Simulation summary

| Compound | Space group | System | Functional | Result |
|---|---|---|---|---|
| tetragonal Fe-Co-Ni compound Fe$_4$Co$_4$Ni$_5$ | I4/m, No. 87 | neutral V$_{Co}$ center, 26-atom supercell, referenced to the pure elements | PBEsol | defect formation energy 1.98 eV |
| monoclinic Zn$_2$Cd$_3$Te$_4$Se | Cm, No. 8 | - | Stillinger-Weber (force field) | shear modulus (Hill average) 22.74 GPa; Young's modulus (Hill average) 59.47 GPa; highest zone-centre vibration of the computed cell 296.5 cm⁻¹; energy of mixing from Cd3Zn2Se5 and Cd3Zn2Te5 in the Cm structure 20.79 meV/atom; Poisson's ratio (Hill average) 0.307; longitudinal speed of sound in a polycrystal 3.758 km/s |
| H-phase AlTi$_2$N | - | Na$_{Al}$ center, substitution level 1/8 | rev-vdW-DF2 | density of states within about 0.4 eV of the Fermi level 0.535 states/eV per atom |
| tetragonal Ta-Rh-Pt compound Ta$_5$Rh$_4$Pt | P4/mmm, No. 123 | - | r2SCAN | energy of formation -0.54 eV/atom |